Within PBEsol, the (100) surface of InAlO3 (space group C2/m) (12.6 Å film) is found to have a calculated electronic band gap of 2.5 eV.

ordered In0.2Al0.8P0.6As0.4(11-20) (space group No. 160) (6.0-Å-thick slab) was studied in r2SCAN+rVV10 (remark: doubtful: it includes the strain energy of another functional's geometry), where its surface energy σ equals 1.0 J/m².

Within PBEsol, MgHg2(001) (space group No. 12) (13.5-Å-thick slab) is found to have a calculated electronic band gap of 0.0 eV. Measurements on bulk MgHg2 (tI6 (MoSi2), I4/mmm) find a band gap of 0 eV (a metal, no gap).

Within PBEsol, CoAgAl2(110) (space group No. 123) (4.0-Å-thick slab) is found to have a surface energy σ of 1.7 J/m².

Within LDA, AlSb(100) (space group No. 119) (5.5-Å-thick slab) is found to have a N(E) within ~0.2 eV of E_F of 0.321 states/eV per atom.

A neutral Al vacancy (V_Al) (next to 3 N and 1 P) in Al3NP2 (space group No. 156) (supercell size: 24 atoms) was studied in PBE (remark: doubtful: the moment doesn't fit the electron count, so bands are partly filled on this k-mesh), where its total spin magnetic moment of the cell equals 1.746 μ_B and its max. atomic spin moment m_s equals 0.156 μ_B.

The (100) surface of ScPO4 (space group I-4) (14.3 Å film) was studied in r²SCAN, where its E_vac − E_VBM equals 7.1 eV.

A Pb-for-Al substitution (Pb_Al) in TiNb4AlC2 (space group No. 187) (1/4 substitution) was studied in LDA (remark: doubtful: the cells may differ in a second way, such as a distortion that only some of them made, so their differences needn't come from the stated change), where its N(E) within ~0.4 eV of E_F equals 0.703 states/eV per atom.

Within PBE, a Hf-for-Zr substitution (Hf_Zr) in ordered PbZr0.5Ti0.5O3 (space group No. 25) (1/4 substitution) is found to have a lattice parameter a of 4.030 Å, a lattice parameter b of 7.975 Å, a c of 4.456 Å, a ⟨d_NN⟩ (dopant site, 5-fold coordination) of 2.058 Å and a relative change in volume per atom of -0.682 %.

8H-ZnS (space group No. 186) was studied in PBE, where its lattice parameter a equals 3.849 Å and its c equals 25.18 Å. In the lab, it shows a = 3.82, c = 24.96 Å (8H).

ordered Ta0.5Nb0.5C (space group No. 12) was studied in PBE, where its volume equals 11 Å³ per atom.

Ni6GaSi (space group No. 123) was studied in PBEsol, where its max. atomic spin moment m_s equals 0.130 μ_B.

AuGaGeTe4 (space group No. 82) was studied in PBE, where its volume equals 32 Å³ per atom.

A neutral Ti interstitial (Ti_i) in BaTi2As2O (space group No. 123) (24-atom cell, μ_i = μ_i(pure element)) was studied in PBE (remark: doubtful: it includes the strain energy of another functional's geometry), where its E_f equals 2.1 eV.

Within r²SCAN, a neutral Al-on-As antisite in Al3PAs2 (space group I-4m2) (30-atom cell) is found to have a total spin magnetic moment of the cell of 1.996 μ_B and a max. atomic spin moment m_s of 0.178 μ_B.

A neutral O vacancy (V_O) in ferroelectric LiTaO3 (40-atom cell, μ_i = μ_i(pure element)) was studied in PBEsol (remark: doubtful: it includes the strain energy of another functional's geometry), where its E_f equals 6.6 eV.